{"compound": "ScCo2ZnGe2", "space_group": "P-3m1, trigonal", "method": "HSE06", "remark": "doubtful: it includes the strain energy of another functional's geometry", "ΔHf [eV per atom]": -0.22}
{"compound": "MoCoSi", "space_group": "F-43m, cubic", "method": "PET-OMat-S (machine-learned potential)", "ΔHf [eV per atom]": -0.20}
{"compound": "HgZn2SeTe2", "space_group": "Pm", "method": "vdW-DF3-opt2", "remark": "doubtful: it includes the strain energy of another functional's geometry", "ΔHf [eV per atom]": -0.32}
{"compound": "BiSb3Se4Te2", "space_group": "Cm, monoclinic", "method": "r2SCAN+D3(BJ)", "ΔHf [eV per atom]": -0.23}
{"compound": "HfPtCuIn", "space_group": "F-43m", "method": "PBEsol", "ΔHf [eV per atom]": -0.57}
{"compound": "Nb3Se2", "space_group": "I4/mmm", "system": "sheet, 1 layer", "method": "r2SCAN+D3(BJ)", "ΔHf [eV per atom]": -0.63}
{"compound": "Y4CBiSb", "space_group": "Cmcm, orthorhombic", "method": "r2SCAN", "ΔHf [eV per atom]": -0.93}
{"compound": "CsInBr2", "space_group": "C2/c, monoclinic", "method": "PET-OMAD-S (machine-learned potential)", "ΔHf [eV per atom]": -1.27}
{"compound": "Mg4Al3GaTe4Se6", "space_group": "Cm, monoclinic", "method": "BEEF-vdW", "ΔHf [eV per atom]": -0.75}
{"compound": "Pt6AlIn", "space_group": "Fm-3m, cubic", "method": "r2SCAN+D3(BJ)", "ΔHf [eV per atom]": -0.56}
{"compound": "Li6Ba4TaNbN8", "space_group": "C2", "method": "HSE06", "ΔHf [eV per atom]": -0.93}
{"compound": "Ca2YAgSe4", "space_group": "P2/m, monoclinic", "method": "vdW-DF", "ΔHf [eV per atom]": -1.73}
{"compound": "Fe4Pt3Ni2", "space_group": "C2/m, monoclinic", "method": "r2SCAN", "remark": "doubtful: it includes the strain energy of another functional's geometry", "ΔHf [eV per atom]": -0.23}
{"compound": "Ti4WRu3", "space_group": "P4/mmm, tetragonal", "method": "HSE06", "remark": "doubtful: it includes the strain energy of another functional's geometry", "ΔHf [eV per atom]": -0.73}
{"compound": "Nb4Ru5Ir", "space_group": "P-1", "method": "PET-OMAD-S (machine-learned potential)", "ΔHf [eV per atom]": -0.23}
{"compound": "Ti10TaNb", "space_group": "C2/m, monoclinic", "method": "PBEsol", "remark": "doubtful: it relaxed to a cell whose proportions differ from the given one's by over 8%", "ΔHf [eV per atom]": 0.08}
{"compound": "Cd4TeS2Se", "space_group": "Cm, monoclinic", "method": "HSE06", "ΔHf [eV per atom]": -0.68}
{"compound": "MgYSc", "space_group": "P4/nmm, tetragonal", "method": "PET-MAD-S 1.6 (machine-learned potential)", "ΔHf [eV per atom]": 0.00}
{"compound": "Mg3Mn2SnBr18", "space_group": "P-1, triclinic", "method": "PBEsol", "remark": "doubtful: it relaxed to a cell whose proportions differ from the given one's by over 8%", "ΔHf [eV per atom]": -1.00}
{"compound": "BaLaZrTiN5", "space_group": "I4/mmm, tetragonal", "method": "PBEsol", "ΔHf [eV per atom]": -1.25}
{"compound": "RhAsP", "space_group": "P21, monoclinic", "method": "PBEsol", "ΔHf [eV per atom]": -0.64}
{"compound": "La2O3", "space_group": "Pnma", "method": "r2SCAN", "ΔHf [eV per atom]": -3.68, "lab value": "La2O3 (hexagonal, P-3m1): formation enthalpy -428.7 kcal/mol (298.15 K)"}
{"compound": "AcHO2", "space_group": "P21/m, monoclinic", "method": "TPSS", "remark": "doubtful: it includes the strain energy of another functional's geometry", "ΔHf [eV per atom]": -2.54}
{"compound": "Cs4IrS2O2", "space_group": "P-1, triclinic", "method": "PBEsol", "ΔHf [eV per atom]": -1.01}
{"compound": "PbI2", "space_group": "P3m1, trigonal", "system": "two-dimensional (2D) nanosheet, 1 layer", "method": "LDA", "remark": "doubtful: it includes the strain energy of another functional's geometry", "ΔHf [eV per atom]": -0.88}
{"compound": "Rb8SiGeO8", "space_group": "P1", "method": "MS2", "remark": "doubtful: it includes the strain energy of another functional's geometry", "ΔHf [eV per atom]": -1.78}
{"compound": "CuAu5Sn4", "space_group": "I4, tetragonal", "method": "BLYP", "remark": "doubtful: it includes the strain energy of another functional's geometry", "ΔHf [eV per atom]": 0.08}
{"compound": "SiGe3S4Se4", "space_group": "P1, triclinic", "method": "rev-vdW-DF2", "ΔHf [eV per atom]": -0.37}
{"compound": "Zn2Ga4Se5S3", "space_group": "Pm, monoclinic", "method": "LDA", "remark": "doubtful: it includes the strain energy of another functional's geometry", "ΔHf [eV per atom]": -0.57}
{"compound": "Mo2S2SeTe", "space_group": "Cm, monoclinic", "system": "two-dimensional (2D) nanosheet, 1 layer", "method": "r2SCAN", "remark": "doubtful: it includes the strain energy of another functional's geometry", "ΔHf [eV per atom]": -0.74}
{"compound": "MgRu2Sn2", "space_group": "P4/mbm", "method": "TM", "remark": "doubtful: it includes the strain energy of another functional's geometry", "ΔHf [eV per atom]": -0.23}
{"compound": "cotunnite-type CaH2", "method": "r2SCAN", "ΔHf [eV per atom]": -0.67, "lab value": "formation enthalpy -186.2 kJ/mol (298 K)"}